{"compound": "CaMg5Ga2", "space_group": "Immm", "system": "Ge substituting for Ga, 1 in 6", "method": "AM05", "density of states within about 0.4 eV of the Fermi level [states/eV per atom]": 0.384}
{"compound": "Ca2Ni12P7", "space_group": "P-6", "system": "Mg substituting for Ca (15-fold site), 1 in 4", "method": "DFT-PBEsol", "substitution energy [eV]": 1.38}
{"compound": "tetragonal Al2 Co1 Ta1", "space_group": "P4/mmm, #123", "system": "(110) surface plane, 10.0 Å film", "method": "DFT-r2SCAN", "surface energy [J/m²]": 2.19}
{"compound": "Ca2Pt4GaSi3", "space_group": "P-4m2", "system": "neutral H interstitial, 40-atom cell", "method": "N12", "density of states within about 0.4 eV of the Fermi level [states/eV per atom]": 0.479}
{"compound": "rhombohedral Al3 Ga2 In2 N7", "space_group": "R3m, #160", "method": "r2SCAN0+SOC", "calculated widest gap near the Fermi level [eV]": 3.008, "calculated gap between filled and empty levels [eV]": 3.008}
{"compound": "orthorhombic Ca1 Ge1 Mg1", "space_group": "Pnma, #62", "system": "(100) surface plane, 18.5 Å film", "method": "DFT-r2SCAN", "electron affinity [eV]": 1.81}
{"compound": "Ag2 Pd3 Pt1", "system": "(001) film, about 8 Å thick (on the ordered crystal's own axes)", "method": "DFT-r2SCAN", "work function [eV]": 4.73}
{"compound": "Al1 Au2", "system": "(001) film, about 11 Å thick, with Zn for the outermost Au", "method": "WC", "work function [eV]": 4.05}
{"compound": "cubic Fe1 Li1 Nb1 Sn1", "space_group": "F-43m, #216", "system": "(110) surface plane, 4.3 Å film", "method": "r2SCAN+rVV10", "largest spin moment on one atom [μB]": 2.847}
{"compound": "Y2FeC2", "space_group": "C2/m", "system": "(001) surface, 11.3 Å film", "method": "DFT-PBEsol", "work function [eV]": 2.47}
{"compound": "tetrataenite (NiFe)", "system": "(110) surface plane, 8.7 Å film", "method": "optB86b-vdW", "net moment [μB per atom]": 1.68}
{"compound": "orthorhombic Co1 In1 La1 Y1", "space_group": "Cmc2₁, #36", "method": "vdW-DF2", "calculated band gap [eV]": 0.00}
{"compound": "orthorhombic F1 Nb1 O7 Sb1 Ta1", "space_group": "Amm2, #38", "method": "B3PW91", "calculated band gap [eV]": 3.46}
{"compound": "Mg5YPt", "space_group": "Cmcm", "system": "Cu substituting for Mg (10-fold site), 1 in 30", "method": "DFT-PBEsol", "substitution energy [eV]": 0.41}
{"compound": "rhombohedral Ba1 Mg1 O8 S2", "space_group": "R-3, #148", "method": "DFT-HSE06", "hole mass (harmonic mean over directions) [m_e]": 2.735}
{"compound": "orthorhombic Mo6 Ti1", "space_group": "Fmmm, #69", "method": "DFT-PBEsol", "density of states within about 0.2 eV of the Fermi level [states/eV per atom]": 0.707}
{"compound": "orthorhombic Ge1 Pt1 Sc1", "space_group": "Pnma, #62", "system": "(001) surface plane, 3.7 Å film", "method": "DFT-r2SCAN", "work function [eV]": 3.21}
{"compound": "chalcopyrite cadmium germanium diphosphide", "space_group": "I-42d, #122", "system": "Si_P center, 1 in 16", "method": "DFT-HSE06", "calculated widest gap near the Fermi level [eV]": 0.856, "calculated gap between filled and empty levels [eV]": 0.457, "net spin moment of the cell [μB]": 1, "largest spin moment on one atom [μB]": 0.196, "measured": "undoped CdGeP2 (I-42d): band gap = 1.8 eV (0 K)"}
{"compound": "tetragonal Al5 Mg1 Sc4", "space_group": "P4/mmm, #123", "method": "DFT-r2SCAN", "volume [Å³ per atom]": 19.1}
{"compound": "orthorhombic Hf2 Zn3", "space_group": "Cmcm, #63", "system": "(001) surface plane, 6.3 Å film", "method": "DFT-PBEsol", "work function [eV]": 4.39}
{"compound": "monoclinic Bi2 In1 Ti5", "space_group": "C2/c, #15", "system": "In_Bi[0] center, 32-atom cell, from the pure elements", "method": "DFT-PBEsol", "defect formation energy [eV]": 0.31}
{"compound": "monoclinic As2 Ga4 In1 Sb3", "space_group": "Cm, #8", "system": "Se_Sb center (next to 4 Ga), 1 in 9", "method": "r2SCAN+D4", "remark": "doubtful", "substitution energy [eV]": -0.01}
{"compound": "rhombohedral O2 Sr1 Tl2", "space_group": "R-3m, #166", "system": "sheet, 1 layer", "method": "rVV10", "electron affinity [eV]": 3.01}
{"compound": "LaAuZn2Si", "space_group": "Imm2", "method": "DFT-PBEsol", "remark": "without LO-TO splitting", "top optical phonon [cm⁻¹]": 315}
{"compound": "orthorhombic Ba1 Ca1 Cu1 N1", "space_group": "Cmcm, #63", "method": "DFT-PBEsol", "elastic Debye temperature [K]": 271.8}
{"compound": "tetragonal Ag1 Cu5 Zn4", "space_group": "P4/mmm, #123", "system": "(110) surface plane, 6.2 Å film", "method": "r2SCAN+rVV10", "remark": "doubtful: the cells may differ in a second way, such as a distortion that only some of them made, so their differences needn't come from the stated change", "surface energy [J/m²]": 1.52}
{"compound": "AgCuSbS4", "space_group": "Imma", "system": "neutral Ag vacancy, 28-atom cell, from the pure elements", "method": "MACE-MPA-0 (machine-learned potential)", "defect formation energy [eV]": 0.72}
{"compound": "rhombohedral Cu3 Ni1 Se3 Te1", "space_group": "R3m, #160", "method": "DFT-r2SCAN", "density [g/cm³]": 6.007, "mean distance to the nearest neighbour [Å]": 2.379, "lattice constant a [Å]": 7.910, "lattice constant c [Å]": 9.396, "mean distance from Te to its 4 nearest neighbours [Å]": 2.551, "mean distance from Se to its 4 nearest neighbours [Å]": 2.361}
{"compound": "monoclinic ordered Sn₀.₁₈₇₅Si₀.₃₁₂₅Ge₀.₅", "space_group": "Pm, #6", "system": "Al_Si center (site 3 of 5), 1 in 10", "method": "DFT-PBEsol", "substitution energy [eV]": -0.04}
{"compound": "Pt5SSe8Te", "space_group": "P3m1", "system": "neutral Pt vacancy (site 5 of 5), 45-atom cell, from the pure elements", "method": "r2SCAN+D3(BJ)+SOC", "remark": "doubtful: it includes the strain energy of another functional's geometry", "defect formation energy [eV]": 2.48}
{"compound": "orthorhombic Au3 Nb13", "space_group": "Pmmm, #47", "method": "DFT-HSE06", "density of states within about 0.4 eV of the Fermi level [states/eV per atom]": 0.829}
{"compound": "tetragonal Au2 Bi1 Mg1", "space_group": "P4/mmm, #123", "system": "(110) surface plane, 12.1 Å film", "method": "r2SCAN+D4", "work function [eV]": 4.19}